| compound | system | theory | remark | Eth (thermochemical, 0 K) [eV] |
|---|---|---|---|---|
| the gas-phase dissociative electron attachment e⁻ + IrHF3 → IrF3⁻ + H | - | PBE0-D3(BJ)//ωB97X-D3(BJ) | not checked against measurements; a ground state's spin is unsure | -0.39 |
| the gas-phase dissociative ionization e⁻ + GeCl2(CO) → GeCl2 + CO⁺ + 2 e⁻ | - | ωB97M-V//ωB97X-D3(BJ) | not checked against measurements | 14.33 |
| gas-phase dissociative ionization e⁻ + Mg(NH2)(NEtMe) → Mg(NEtMe)⁺ (rearranged) + NH2 + 2 e⁻ | - | ωB97M-V//ωB97X-D3(BJ) | not checked against measurements | 10.22 |
| gas-phase dissociative electron attachment e⁻ + ReMe4 → ReMe3⁻ + CH3 | - | B2GP-PLYP-D3(BJ)//ωB97X-D3(BJ) | not checked against measurements | 2.20 |
| gas-phase ion-pair formation e⁻ + Co(allyl) → Co⁺ + allyl⁻ + e⁻ | - | r²SCAN-D4//ωB97X-D3(BJ) | not checked against measurements | 9.47 |
| the gas-phase dissociative ionization e⁻ + GaMe3(OMe2) → GaMe2(OMe2) + CH3⁺ + 2 e⁻ | - | r²SCAN-D4//ωB97X-D3(BJ) | not checked against measurements | 13.21 |
| the gas-phase dissociative electron attachment e⁻ + SiF(OSiH3) → Si(OSiH3) + F⁻ | - | PBE0-D3(BJ)//ωB97X-D3(BJ) | not checked against measurements | 3.12 |
| electron-impact fragmentation of ReO3F gas into the cation ReO2F⁺ and the atomic anion O⁻ | - | ωB97M-V//ωB97X-D3(BJ) | not checked against measurements | 14.48 |
| gas-phase ion-pair formation e⁻ + LuMe → Lu⁺ + CH3⁻ + e⁻ | - | PBE0-D3(BJ)//ωB97X-D3(BJ) | not checked against measurements | 8.72 |
| gas-phase electron-impact dissociative ionization IrF3(NH2) + e⁻ → NH2⁺ + IrF3 + 2e⁻ | - | r²SCAN-D4//ωB97X-D3(BJ) | not checked against measurements | 14.45 |
| gas-phase dissociative electron attachment e⁻ + SiMe3(OtBu) → SiMe3 + OtBu⁻ | - | PBE0-D3(BJ)//ωB97X-D3(BJ) | not checked against measurements | 3.11 |
| gas-phase dissociative electron attachment e⁻ + In(O)Me → InMe + O⁻ | - | r²SCAN-D4//ωB97X-D3(BJ) | not checked against measurements | 2.12 |
| gas-phase DEA pathway from B(OH)3 to the fragment anion OH⁻ and its neutral counterpart B(OH)2 | - | CCSD(T)//ωB97X-D3(BJ) | not checked against measurements | 4.52 |
| electron-attachment-induced OH loss from gas-phase Nb(OH)2 giving Nb(OH)⁻ | - | CCSD(T)//ωB97X-D3(BJ) | not checked against measurements | 4.81 |
| the gas-phase dissociative electron attachment e⁻ + RhCp(C2H4)(CO) → RhCp(C2H4)⁻ + CO | - | ωB97M-V//ωB97X-D3(BJ) | not checked against measurements; far from the other functionals | 0.88 |
| dissociative electron ionisation of an isolated InCl2(NSi2H6) molecule into InCl2⁺, neutral NSi2H6 and 2 outgoing electrons | - | PBE0-D3(BJ)//ωB97X-D3(BJ) | not checked against measurements | 11.19 |
| gas-phase electron–NH2F collision process yielding the NHF⁺ fragment ion, a neutral H atom and 2 free electrons | - | CCSD(T)//ωB97X-D3(BJ) | not checked against measurements; a ground state's spin is unsure; spin-contaminated | 15.54 |
| electron-induced loss of a singly charged chlorine cation from gas-phase LaCl2(SH) leaving neutral LaCl(SH) and 2 free electrons | - | PBE0-D3(BJ)//ωB97X-D3(BJ) | not checked against measurements | 18.24 |
| electron-impact fragmentation of SiH2(AsH3) gas into the cation SiH(AsH3)⁺ and the atomic anion H⁻ | - | PBE0-D3(BJ)//ωB97X-D3(BJ) | not checked against measurements | 9.48 |
| polar dissociation of an isolated W(CO)3(N2) molecule to W(CO)3⁻ and N2⁺ by electron impact | - | PBE0-D3(BJ)//ωB97X-D3(BJ) | not checked against measurements | 15.04 |
| gas-phase DEA pathway from HfCl(OH)2 to the fragment anion OH⁻ and its neutral counterpart HfCl(OH) | - | CCSD(T)//ωB97X-D3(BJ) | not checked against measurements; the spin-orbit correction may lower a closed shell slightly too much | 3.68 |
| gas-phase ion-pair formation e⁻ + IrCp(C2Me2)(CO) → IrCp(C2Me2)⁻ + CO⁺ + e⁻ | C2Me2: 2-butyne | PBE0-D3(BJ)//ωB97X-D3(BJ) | not checked against measurements | 15.32 |
| the gas-phase ion-pair formation e⁻ + MoCl4Br → MoCl4⁺ + Br⁻ + e⁻ | - | ωB97M-V//ωB97X-D3(BJ) | not checked against measurements | 6.74 |
| GaClBr⁻ formation by electron attachment to gas-phase GaClBr2 with loss of a neutral bromine atom | - | ωB97M-V//ωB97X-D3(BJ) | not checked against measurements | 0.29 |
| dissociative electron attachment to gas-phase HSCH2CH2SH yielding H⁻ and HSCH2CH2S | parent molecule: 1,2-ethanedithiol | ωB97M-V//ωB97X-D3(BJ) | not checked against measurements | 2.92 |
| the gas-phase dissociative electron attachment e⁻ + W(tBu)F5 → W(tBu)F4⁻ + F | - | PBE0-D3(BJ)//ωB97X-D3(BJ) | not checked against measurements | 2.33 |
| the gas-phase dissociative electron attachment e⁻ + BeCl → Be + Cl⁻ | - | ωB97M-V//ωB97X-D3(BJ) | not checked against measurements | 0.27 |
| gas-phase dissociative ionization e⁻ + ZrF2(NMe2)2 → ZrF2(NMe2) + NMe2⁺ + 2 e⁻ | - | PBE0-D3(BJ)//ωB97X-D3(BJ) | not checked against measurements; a ground state's spin is unsure; the ion is taken intact, though it has a lower isomer | 12.30 |
| gas-phase dissociative ionization e⁻ + SiMe3(NH2) → SiMe3⁺ + NH2 + 2 e⁻ | - | PBE0-D3(BJ)//ωB97X-D3(BJ) | not checked against measurements | 10.67 |
| the gas-phase dissociative electron attachment e⁻ + HC3N → NCC + CH⁻ | parent molecule: cyanoacetylene | r²SCAN-D4//ωB97X-D3(BJ) | not checked against measurements | 7.75 |
| gas-phase dissociative ionization e⁻ + MoO2Cl(OiPr) → MoOCl(OiPr)⁺ + O + 2 e⁻ | - | ωB97M-V//ωB97X-D3(BJ) | not checked against measurements | 14.14 |
| IrCl2⁻ formation by electron attachment to gas-phase IrCl2Br with loss of a neutral bromine atom | - | PBE0-D3(BJ)//ωB97X-D3(BJ) | not checked against measurements | -0.81 |